- the gas-phase dissociative electron attachment e⁻ + ZnEt(NH2) → ZnEt + NH2⁻: r²SCAN-D4//ωB97X-D3(BJ) (remark: not checked against measurements) thermodynamic energy threshold E_thr at 0 K 2.85 eV
- amorphous SiO2 with 4.1 OH per nm², reaction O-H* + Zr(NMe2)4 → O-Zr(NMe2)3* + HNMe2 (Zr(NMe2)4 = tetrakis(dimethylamido)zirconium) at a full inhibitor layer of acetic acid (bound by AcOH + OH* → C2H3O2* + H2O; 3.4 per nm²), less one molecule per cell,, 1.45 nm² cell: ωB97M-V//r²SCAN+rVV10 (remark: not checked against measurements; one patch of a glass that a learned potential made; the slab has a lower form) E(adsorbed products) − E(separated reactants) -2.59 eV, reaction energy between isolated reactants and isolated products -1.54 eV
- Cd_Al at the 180° (10-10) domain wall in wurtzite AlN, IDB* (zigzag) domain wall, total defect charge q = -1, one per 93 Å² of wall area, no bowing or kinks during wall motion: LDA on r²SCAN+rVV10 geometries (remark: not checked against measurements) total barrier to moving the same area of domain wall with no defect present 2.976 eV
- a free-standing (-111) film of 5 cation layers cut from monoclinic (P21/c) HfO2, with 3 H2O taken up on each face per 44 Å² cell: one-shot HSE06 on r²SCAN+rVV10 orbitals and geometries (remark: the same calculation in r2SCAN+rVV10 missed its lab check) surface formation energy (mean of both faces, relative to the crystal and free H2O at 0 K) -0.07 J/m^2, total-energy change on adsorption per H2O added to the pristine slab (negative if stabilizing) -1.084 eV
- osbornite (TiN), Sn_{Ti}: RPBE (remark: not checked against measurements) diagonal component of the isotropic elastic dipole tensor, P_11 = P_22 = P_33 (positive for lattice expansion) 12.6 eV
- CeO2 (space group Fm-3m), fluorite-type structure, in tension along [110], other stresses relaxed: DFT (r2SCAN) (remark: past the first instability in r2SCAN) length of the most stretched Ce–O bond at 15% tensile strain 2.584 Å, length of the most stretched Ce–O bond at 17.5% tensile strain 2.626 Å, length of the most stretched Ce–O bond at 20% tensile strain 2.669 Å, length of the most stretched Ce–O bond at 22.5% tensile strain 2.712 Å, length of the most stretched Ce–O bond at 25% tensile strain 2.756 Å, length of the most stretched Ce–O bond at 27.5% tensile strain 2.801 Å
- aqueous conversion of [Cu(H2NSO3)(H2O)3] (roughly tetrahedral, singlet, ligand bound by 1 amide N) to [Cu(H2NSO3)(H2O)2] (T-shaped, singlet, ligand bound by 1 amide N), balanced by liquid water; ligand, in any protonation state: sulfamate: LC-ωPBE-D3(BJ)/SMD//B3LYP-D4 with no outer waters (remark: not checked against measurements) ΔG⦵ at 25 °C -8.0 kJ/mol
- amorphous Si3N4 with 4.3 NH2 and 4.3 NH per 100 Å² of surface, reaction N-H* + AlHMe2 → N-AlMe2* + H2 (AlHMe2 = hydridodimethylaluminium), 10 Pa gas pressure, 1.16 nm² cell: transition-state theory on rev-vdW-DF2//r²SCAN+rVV10 (remark: this method missed its lab check on sticking probabilities; a higher saddle may lie on the way; its edge-sharing tetrahedra may be unusually reactive; one patch of a glass that a learned potential made; the slab has a lower form) k_B T² d ln k/dT for the reaction from the adsorbed state at 250 °C 0.59 eV, log10 of the rate constant from the adsorbed state in s⁻¹ at 250 °C 7.3, base-10 logarithm of the reverse rate coefficient in s⁻¹ at 250 °C 11.0, log10 of the reaction probability at 250 °C 0.0
- decomposition of surface-bound Rh(CH2CHCH2)3 to surface-bound Rh(CH2CHCH2)2(CH2CHCH) and H on Rh(111) with 5.1 coadsorbed O atoms per nm², simulation cell of 1.57 nm² in the surface plane: harmonic transition-state theory on r²SCAN+rVV10//rev-vdW-DF2 (remark: the same calculation in rev-vdW-DF2 missed its lab check on clean surfaces' barriers; any barrier to entering the layer is left out; the slab's lower magnetic state isn't used; may be too fast, as any rise to the separated fragments isn't counted) log10 of the unblocked reaction probability per gas-surface encounter at 300 °C (no blocking by the layer) 0.0
- Rh_5 cluster on the clean Ta-terminated θ-TaN(0001) surface, lowest-energy structure found, unreacted with the surface: DFT (PBEsol) (remark: the same calculation in r2SCAN+rVV10 missed its lab check; a larger cell may hold a lower, longer shape) cluster binding energy per atom vs. separated adatoms on the surface (positive = bound) -0.02 eV, adatom detachment energy (one atom, final state an isolated adatom) 0.01 eV, formation energy per metal atom (reference: bulk metal) -0.83 eV, energy released per atom on forming the adsorbed cluster from free gas-phase atoms (positive if exothermic) 7.51 eV, binding energy relative to separate adsorbed clusters of 3 and 2 atoms (positive if bound) 0.06 eV
- Ir(111)-(2×2)-O (θ = 1/4, fcc sites), surface Ir atom (bonded to 9 Ir, and to I and Hf of the adsorbate; 1.2 Å below the adsorbate-free surface's top heavy atom) beside intact adsorbed HfI4, adsorbate coverage of 0.98 per nm²: r²SCAN+rVV10 (remark: partly dissociated, with a bond stretched by over 18%; at best metastable, as a reacted form is lower; a bond of the surface opens) shortest Ir–Ir bond 2.68 Å, maximum Ir–Ir bond length 2.75 Å, Ir–I bond length to the adsorbate 2.73 Å, Ir–Hf bond length to the adsorbate 2.97 Å
- a-InGaZnO (In:Ga:Zn = 4:2:3), O atom (neighbours Zn at 2.00 Å (which has 5 O), In at 2.11 Å (5 O), In at 2.12 Å (5 O), Ga at 2.15 Å (4 O); 2.66 Å from the defect) at an O vacancy holding one H (charge +1; as H on metal; the missing O was bonded to 2 In and 1 Ga; nearest metals Ga at 1.7 Å, In at 2.2 Å, In at 2.3 Å, Zn at 2.7 Å and Zn at 3.5 Å): r²SCAN ΔSCF (remark: not checked against measurements; a learned potential made the glass; without the cell's charged background, about 0.2 eV higher per unit of positive charge) core-electron binding energy shift ΔCEBE of O 1s from the O mean in the defect-free film 0.18 eV
- aqueous [TiO(C3H4O4)(H2O)4]²⁺, distorted octahedral, singlet, ligand bound by 1 carboxyl O, protonated at carboxyl O ×2; ligand, in any protonation state: malonate: ωB97M-V/SMD//B3LYP-D4 with no outer waters intrinsic atomic orbital (IAO) charge of the Ti atom 1.45 e, intrinsic atomic orbital charge on the malonate ligand 0.22 e, mean net charge per inner-sphere water molecule in the intrinsic atomic orbital basis 0.21 e, oxo ligand charge (IAO) -0.53 e, intrinsic atomic orbital (IAO) charge of the most positive hydrogen 0.457 e
- In_6/MgO(100) (clean surface), before reaction with the surface: r²SCAN+rVV10 (remark: this method missed its lab check) energy of the heaped or upright form less the flat-lying form 0.50 eV
- the Σ5 (001) twist grain boundary in bcc Fe: RPBE (remark: the same calculation in r2SCAN missed its lab check) grain-boundary energy, γ_GB 1.512 J/m^2
- an O vacancy with added 2 H near the interface of amorphous Al2O3 on amorphous InGaZn4O7, 0.2 Å into the amorphous InGaZn4O7 from interface 2: HISS (remark: one site in one model; a lower structure may be missing; the passivant doesn't stay bonded at the defect; includes a wider rearrangement of the stack; not checked against measurements) energy released on binding 2 free H atoms, for E_F = E_VBM of amorphous InGaZn4O7 11.53 eV, E_B (positive = exothermic binding) from 2 atomic H, midgap E_F in a-InGaZn4O7 8.14 eV
- the reaction CHCHCCHO* → CHCHCCO* + H* on Cu(111): rev-vdW-DF2 carbon-hydrogen distance in the activated complex (bond being broken) 1.59 Å, imaginary frequency of the transition state (magnitude, rigid slab) 776 cm-1, Q_ads^TS (Bader, net) -0.97 e, zero-point energy correction to the forward activation energy -0.18 eV
- amorphous In-Zn mixed oxide with a molar In-to-Zn ratio of 1:2, O atom (bonded to 1 In and 3 Zn; 3.25 Å from the defect) at an O vacancy holding two H (charge +2; as one H on metal and a hydroxyl; the missing O was bonded to 2 In and 2 Zn; nearest metals Zn at 2.0 Å, In at 2.1 Å, In at 2.6 Å, Zn at 3.0 Å and Zn at 3.0 Å): DFT (r2SCAN) (remark: such values missed their lab check; a learned potential made the glass; the sign means little, as η is near 1) C_Q (e²qQ/h) of ¹⁷O 2.19 MHz, electric field gradient asymmetry parameter 0.99
- amorphous TiO2 surface bearing 4.1 OH groups per nm², reaction Mo(cht)(CO)3 → Mo(cht)(CO)2* + CO (Mo(cht)(CO)3 = tricarbonyl(cycloheptatriene)molybdenum), lateral cell area: 1.46 nm²: r²SCAN+rVV10 (remark: one patch of a glass that a learned potential made) d_Mo-O (new bond, product state) 2.23 Å
- reaction of Hf(OH)3(NHHf(OH)3) with HCl in water to yield Hf(OH)3(NH2) and HfCl(OH)3, 1 M undissociated species in pure water, implicit solvent only: ωB97M-V/C-PCM//B3LYP-D4 (remark: checked against only a few measurements) Δ_rG(25 °C) -80.9 kJ/mol
- hydroxyl-covered α-Al2O3(0001) surface bearing 15.3 bridging OH groups nm⁻², reaction O-H* + Si2Cl6 → O-Si(SiCl3)Cl2* + HCl (first ligand exchange; SiCl3 = trichlorosilyl), 1.37 nm² slab cell: transition-state theory on HSE06-D3(BJ)//r²SCAN+rVV10 (remark: r2SCAN+rVV10 missed its lab check on barriers; a more strongly bound state lies off this path) log₁₀ of the first-order rate constant for reaction from the adsorbed state, in s⁻¹, at 100 °C 1.9, log₁₀ of the first-order rate constant for reaction from the adsorbed state, in s⁻¹, at 200 °C 4.1, log₁₀ of the first-order rate constant for reaction from the adsorbed state, in s⁻¹, at 300 °C 5.5, log₁₀ of the first-order rate constant for reaction from the adsorbed state, in s⁻¹, at 400 °C 6.5
- gas-phase negative ion formation via e⁻ + MoO2S → MoOS + O⁻: PBE0-D3(BJ)//ωB97X-D3(BJ) (remark: not checked against measurements) thermodynamic energy threshold E_thr at 0 K 4.25 eV
- a-InGaZnO4 cooled at a rate of 270 × 10¹² K/s, O atom (bonded to 1 Ga and 2 Zn; to 1 Ga and 3 Zn without the defect; 1.86 Å from the defect) at interstitial H (charge +1; as a hydroxyl; nearest metals Zn at 2.2 Å, Ga at 2.4 Å, Zn at 2.6 Å, Zn at 2.7 Å and In at 2.7 Å): LAK on r²SCAN geometries (remark: such values missed their lab check; a learned potential made the glass) C_Q (e²qQ/h) of ¹⁷O -4.88 MHz
- monoclinic ZrO2 (space group P21/c, monoclinic), S_{O}, charge 0, on the O site with 3 Zr at 2.05 to 2.16 Å, atom: O with 4 Zr at 2.10 to 2.27 Å, 4.3 Å from the defect: r²SCAN ΔSCF (remark: such values missed their lab check) O 1s core-level shift relative to the same site in the perfect crystal 0.27 eV, O 1s core-level binding energy shift relative to the average over O sites in the perfect crystal 0.49 eV, initial-state O 1s binding-energy shift with respect to the corresponding site in the pristine crystal 0.24 eV, ΔE_B(O 1s) due to final-state effects (vs. the same site in the pristine host) 0.03 eV